Calculated properties

formula  symmetry  system  functional  calculated band gap [eV]
trigonal Li6OTe2  P-3m1  -  SOGGA11-X  3.88
tetragonal Hf2Nb2Zn  I4/mmm  -  AM05  0.00
orthorhombic Cu2SiO3  Cmc21  -1.6% biaxial strain in the (100) plane  CAM-B3LYP  6.10
cubic La4Pd3PtBi4  P-43m  -  HSE06  0.28